Computed values

According to r2SCAN, LiWO3(OH) (P-1) has a mean atomic volume of 11.6 Å³ per atom.